First-principles data

Crystal  Space group  Method  Remark  Result
Ca2CrRuO6  P21/c, no. 14  r2SCAN+U with independent particles and r2SCAN+U's gap, where absorption reaches 1 per μm  by direct transitions alone, 0.18 eV above the indirect gap  photon energy at which the absorption coefficient reaches 1 μm⁻¹ 1.07 eV
ordered Ge0.5Si0.5C  P-4m2, no. 115  r²SCAN  -  V/N 11 Å³/atom